Computed values

the first transition state in the aqueous cleavage of the Ti-N bond of Ti(OH)3-NH2 (a cluster model of the oxidised surface of a nitride of Ti) by HF (3 further explicit waters, etchant at 1 mol/L, a path on which the metal first binds the new group; at this point: Ti-F forms) was studied in ωB97M-V/SMD//B3LYP-D4, where its Wiberg bond order between the central Ti and the leaving N equals 0.41, its intrinsic atomic orbital (IAO) charge on the Ti center equals 1.50 e, its IAO partial charge of the leaving nitrogen atom equals -0.77 e and its Ti-F Wiberg bond order (forming bond) equals 0.08.
Within ωB97M-V/SMD//B3LYP-D4, the first transition state in the aqueous cleavage of the Ti-N bond of Ti(OH)3-NHTi(OH)3 (a cluster model of the oxidised surface of a nitride of Ti) by HF (3 further explicit waters, etchant at 1 mol/L, a path on which the metal first binds the new group; at this point: Ti-F forms) is found to have a Wiberg bond order between the central Ti and the leaving N of 0.42, an intrinsic atomic orbital (IAO) charge on the Ti center of 1.38 e, an IAO partial charge of the leaving nitrogen atom of -0.93 e and a Ti-F Wiberg bond order (forming bond) of 0.15.
the second intermediate in the aqueous cleavage of the Ti-N bond of Ti(OH)3-NHTi(OH)3 (a cluster model of the oxidised surface of a nitride of Ti) by NH2OH (by its O) (3 further explicit waters, etchant at 1 mol/L, a path on which the metal first binds the new group; at this point: with the bond whole and a new group other than water on the metal) was studied in ωB97M-V/SMD//B3LYP-D4, where its Wiberg bond order between the central Ti and the leaving N equals 0.44, its intrinsic atomic orbital (IAO) charge on the Ti center equals 1.38 e and its IAO partial charge of the leaving nitrogen atom equals -0.96 e.
the second transition state in the aqueous cleavage of the Ti-N bond of Ti(OH)3-NHTi(OH)3 (a cluster model of the oxidised surface of a nitride of Ti) by H3PO4 (3 further explicit waters, etchant at 1 mol/L, a path on which the metal first binds the new group; at this point: Ti-N breaks) was studied in ωB97M-V/SMD//B3LYP-D4, where its Wiberg bond order between the central Ti and the leaving N equals 0.06, its intrinsic atomic orbital (IAO) charge on the Ti center equals 1.51 e and its IAO partial charge of the leaving nitrogen atom equals -0.90 e.
the second transition state in the aqueous cleavage of the Ti-N bond of Ti(OH)3-NH2 (a cluster model of the oxidised surface of a nitride of Ti) by F⁻ (3 further explicit waters, etchant at 1 mol/L, a path on which the metal first binds the new group; at this point: Ti-N breaks) was studied in ωB97M-V/SMD//B3LYP-D4, where its Wiberg bond order between the central Ti and the leaving N equals 0.06, its intrinsic atomic orbital (IAO) charge on the Ti center equals 1.45 e and its IAO partial charge of the leaving nitrogen atom equals -0.86 e.
Within ωB97M-V/SMD//B3LYP-D4, the second transition state in the aqueous cleavage of the Ti-N bond of Ti(OH)3-NHTi(OH)3 (a cluster model of the oxidised surface of a nitride of Ti) by F⁻ (3 further explicit waters, etchant at 1 mol/L, a path on which the metal first binds the new group; at this point: Ti-N breaks) is found to have a Wiberg bond order between the central Ti and the leaving N of 0.07, an intrinsic atomic orbital (IAO) charge on the Ti center of 1.46 e and an IAO partial charge of the leaving nitrogen atom of -0.92 e.
Within ωB97M-V/SMD//B3LYP-D4, the first transition state in the aqueous cleavage of the Ti-N bond of Ti(NH2)3-NHTi(NH2)3 (a cluster model of a nitrogen-rich nitride of Ti) by HF2⁻ (3 further explicit waters, etchant at 1 mol/L, a path on which the metal first binds the new group; at this point: Ti-F forms) is found to have a Wiberg bond order between the central Ti and the leaving N of 0.47, an intrinsic atomic orbital (IAO) charge on the Ti center of 1.29 e, an IAO partial charge of the leaving nitrogen atom of -0.93 e and a Ti-F Wiberg bond order (forming bond) of 0.06.
the first transition state in the aqueous cleavage of the Ti-N bond of Ti(NH2)3-NHTi(NH2)3 (a cluster model of a nitrogen-rich nitride of Ti) by F⁻ (3 further explicit waters, etchant at 1 mol/L, a path on which the metal first binds the new group; at this point: Ti-F forms) was studied in ωB97M-V/SMD//B3LYP-D4, where its Wiberg bond order between the central Ti and the leaving N equals 0.50, its intrinsic atomic orbital (IAO) charge on the Ti center equals 1.29 e, its IAO partial charge of the leaving nitrogen atom equals -0.95 e and its Ti-F Wiberg bond order (forming bond) equals 0.04.